r2SCAN gives SrPdCuZn2 [Imm2] a Cu–Zn nearest-neighbor distance of 2.49 Å, a Pd–Zn nearest-neighbor distance of 2.52 Å and a Sr–Pd nearest-neighbor distance of 3.25 Å.
r2SCAN gives HfMnRh2 [P4/mmm] a Mn–Rh nearest-neighbor distance of 2.73 Å and a Hf–Rh nearest-neighbor distance of 2.75 Å.
r2SCAN+rVV10 gives monoclinic La<sub>3</sub>NTe<sub>3</sub> [P2<sub>1</sub>/c] a La–N nearest-neighbor distance of 2.32 Å and a La–Te nearest-neighbor distance of 3.14 Å.
r2SCAN predicts that orthorhombic Ag<sub>2</sub>Au<sub>4</sub>Ga [Cmmm] has an Au–Ga nearest-neighbor distance of 2.62 Å and an Ag–Au nearest-neighbor distance of 2.82 Å.
r2SCAN predicts that orthorhombic BBO [Imma] has a B–O nearest-neighbor distance of 1.46 Å and a Ba–O nearest-neighbor distance of 2.73 Å.
r2SCAN+rVV10 gives hexagonal Cs<sub>2</sub>CuH<sub>3</sub> [P6<sub>3</sub>/mmc] a Cu–H nearest-neighbor distance of 1.58 Å and a Cs–H nearest-neighbor distance of 2.92 Å.
r2SCAN gives tetragonal Ba<sub>2</sub>Ge<sub>3</sub>PdPt<sub>4</sub> [P-4m2] a Pt–Ge nearest-neighbor distance of 2.51 Å, a Pd–Pt nearest-neighbor distance of 2.67 Å and a Ba–Pt nearest-neighbor distance of 3.35 Å.
r2SCAN gives tetragonal PdPt<sub>5</sub> [P4/mmm] a Pd–Pt nearest-neighbor distance of 2.78 Å and a nearest-neighbour spacing d(Pt–Pt) of 2.78 Å.